Simulation summary

| Formula | Space group | System | Theory | Remark | Result | measured |
|---|---|---|---|---|---|---|
| trigonal Al1 As2 Ga1 Se1 Zn1 | P3m1 | - | HSE06 hybrid DFT | - | formation energy per atom -0.63 eV atom⁻¹ | - |
| PrCoGa2 | Cmmm | - | r2SCAN+DMFT at 600 K with a fixed double counting, paramagnetic | 4f levels left out; 4f moments left out | paramagnetic DMFT band gap 0.0 eV; DFT+DMFT mass enhancement factor 1.23; DMFT Sommerfeld coefficient C$_{el}$/T per formula unit 10.0 mJ/(mol K²); largest equal-time local moment along one axis in DMFT 1.44 μB; largest long-lived local moment of the paramagnet along a single axis from dynamical mean-field theory 0.21 μB | - |
| monoclinic Ag1 F14 Fe4 | P2$_1$/c | - | HSE06 hybrid DFT | - | theoretical minimum direct energy gap 2.69 eV; D$_{calc}$ 4.14 g/cm³; ΔE vs. competing phases 61 meV/atom | - |
| monoclinic Au2 B2 O8 Sn2 | P2$_1$ | - | r2SCAN+rVV10 | - | formation energy per atom -1.63 eV atom⁻¹ | - |
| hexagonal Nb4 Se6 Te2 Ti1 | P6$_3$/mmc | - | r2SCAN meta-GGA | - | V/N 21.9 Å^3/atom | - |
| cubic Ga1 Mn2 W1 | Fm-3m | (331) face | r2SCAN meta-GGA | - | work function φ 4.52 eV | - |
| Al3Sn2F17 | C2/c | - | r2SCAN meta-GGA | - | formation energy per atom -3.26 eV atom⁻¹ | - |
| Fe4Co | I4/mmm | - | r2SCAN meta-GGA | - | magnetic moment per atom 2.48 μ_B/atom | - |
| orthorhombic Hf1 O5 Pd2 | Imm2 | - | r2SCAN meta-GGA | - | magnetic moment per atom 0.00 μ_B/atom | - |
| Lu2O3 | C2/m | - | r2SCAN meta-GGA | - | D$_{calc}$ 8.79 g/cm³; cohesive energy (E$_{coh}$) 7.06 eV atom⁻¹ | Lu2O3 (cubic, Ia-3): density = 9.481 g/cm³ |
| NpBN | Cmcm | no spin | r2SCAN meta-GGA | - | D$_{calc}$ 13.05 g/cm³; cohesive energy (E$_{coh}$) 5.95 eV atom⁻¹; total density of states (TDOS) at E$_F$ 1.856 per eV per atom | - |
| triclinic As2 Cu15 O20 | P-1 | - | HSE06 hybrid DFT | - | theoretical band gap 1.86 eV | - |